vdW-DF3-opt2 run on cubic zinc telluride, +4.5% shear strain between [110] and [001] finished: strain energy = 5.601 meV per atom, shear stress τ = 1.383 GPa
DFT-PBEsol run on Ru2YGeP (I4mm) (remark: doubtful: it relaxed to a cell whose proportions differ from the given one's by over 8%) finished: DOS within ~0.4 eV of EF = 0.392 states/eV per atom
rVV10 run on ordered Hf0.5Zr0.5SeTe (P-3m1), +1% biaxial strain in the (0001) plane finished: min. optical phonon freq. at Γ (imag. as negative) = 21.92 1/cm
r²SCANh run on cesium silver tin oxide CsAgSn2O3 (C2) finished: computed Eg = 1.9 eV
PBEsol+SOC run on francium cadmium chloride FrCdCl3 (Pm-3m) finished: computed Eg = 1.6 eV
DFT-r2SCAN run on AuCs4HCl2 (P2/m), +1.5% uniaxial strain along [010] finished: V/N = 43 Å3/atom
DFT-PBEsol run on francium thallium niobium sulfide FrTl2NbS4 (I-42m), +0.8% uniaxial strain along [110] finished: V/N = 31 Å3/atom
DFT-HSE06 run on nickel aluminum silicide NiAl4Si (P4/mmm) (remark: doubtful; without LO-TO splitting) finished: highest Γ-point phonon frequency = 350 1/cm
DFT-PBEsol run on Ti2PtAl3 (P3m1) finished: min. optical phonon freq. at Γ (imag. as negative) = 55.61 1/cm
DFT-PBEsol run on Ti-Nb-Mo compound TiNb2Mo3 (P4/mmm) finished: elastic stiffness constant C33 = 323.5 GPa, elastic stiffness constant C44 = 32.60 GPa, isotropically averaged Drude plasma energy = 7.423 eV, intraband plasma frequency ωp (E ∥ ab) = 7.625 eV, ωp ∥ c = 7.000 eV, orientation-averaged ρλ product = 5.782 10⁻¹⁶ Ω m²
DFT-HSE06 run on ordered In0.6Ga0.4As0.8P0.2 (Cm) finished: computed Eg = 0.7 eV
BLYP run on Ni-Au-Cu compound NiAuCu2 (R3m) finished: net magnetic moment μ = 0.0 μB per atom
DFT-PBEsol run on Mg3GeC2N6 (C2/m) finished: hole effective mass mh* harmonically averaged over directions = 1.068 m_0, Hill-averaged shear modulus GH = 24.06 GPa, E_VRH = 65.79 GPa, highest zone-center phonon frequency of the computed cell = 2066 1/cm, ν_VRH = 0.367, longitudinal sound speed in the polycrystalline material = 6.169 km/s
DFT (LDA) run on Sr-Zn compound Sr2Zn (I4/mmm) finished: V/N = 33 Å3/atom
SOGGA11 run on ordered Hf2In0.5Al0.5 (P-6m2) finished: formation energy per atom = -0.2 eV per atom
PET-OMAD-S (machine-learned potential) run on lanthanum silver sulfide La5AgS8 (F-43m) finished: formation energy per atom = -1.7 eV per atom
optPBE-vdW run on Ga5N3P2 (R-3m) finished: computed Eg = 0.0 eV
DFT-PBEsol run on karrooite (magnesium dititanate) finished: computed Eg = 2.8 eV [experimental value: band gap = 3.4 eV (pseudobrookite)]
DFT-HSE06 run on Si (C2/m) finished: computed Eg = 0.8 eV [experimental value: Si (α): band gap = 1.1 eV]
r²SCAN+D3(BJ) run on YRhPdZn (F-43m) finished: V/N = 17 Å3/atom
WC run on rubidium lithium phosphide RbLi2P (R-3m) finished: incompressibility = 23 GPa
PET-OMat-S (machine-learned potential) run on Ba-Zn-Al compound BaZn3Al (I4mm) finished: Hill-averaged shear modulus GH = 18.69 GPa, E_VRH = 48.74 GPa, elastic stiffness constant C11 = 84.76 GPa, elastic stiffness constant C12 = 10.49 GPa, elastic stiffness constant C13 = 31.71 GPa, elastic stiffness constant C33 = 56.14 GPa
SOGGA11 run on rubidium niobium selenide RbNbSe3 (Cmc2_1) (remark: doubtful: it relaxed to a cell whose proportions differ from the given one's by over 8%) finished: V/N = 38 Å3/atom
DFT-HSE06 run on ordered In0.75Al0.25P0.75As0.25 (Amm2), +2.4% biaxial strain in the (010) plane, other dimensions held finished: computed minimum direct band gap = 1.157 eV